- ZnBe2S3 [Cc]: r²SCAN V/N 16 Å^3/atom
- pyrite-type SiN₂, substitutional antimony on the silicon site: the study of a defect (r²SCAN, against HSE06's band edges) defect formation energy (DFE) with EF at the center of the band gap, under defect-favoring growth conditions 4.16 eV
- chromium titanium aluminum carbide(0001) surface [P6₃/mmc]: r²SCAN adsorption energy of intact H₂ (r²SCAN) -0.67 eV
- Al₃Co₂Lu₃ [Cmcm]: r²SCAN net magnetic moment μ 0.0 μB per atom
- AlZn₂Zr₂(061) surface [Cmmm]: r²SCAN E_surf 1.8 J m⁻²
- Pb7ZnSn8Te16 [Cm]: HSEsol ΔEf -0.3 eV per atom
- Ga₂CuIr [Cmme]: r²SCAN density 12.09 g/cc, energy relative to the most stable decomposition products 12 meV/atom, cohesion energy 4.54 eV per atom, density of states at the Fermi energy 0.10 per eV per atom
- ZnLa₂BaS₅(213) surface [I4/mcm]: r²SCAN+rVV10 E_surf 0.8 J m⁻²
- Zn₂SiSe₄(001) surface [I-4]: r²SCAN E_surf 0.5 J m⁻²
- AgLi₂F₄ [C2/c]: r²SCAN maximum local moment m_max 0.57 Bohr magnetons, magnetisation μ0M 0.00 T, min(E_non-FM) − EFM -3 meV per magnetic atom
- Mn7InN2 [Fm-3m]: r²SCAN modulus of elasticity in shear 79 GPa, modulus of elasticity in tension 194 GPa
- PdBaSi₃ [I4mm]: r²SCAN ΔEf -0.5 eV per atom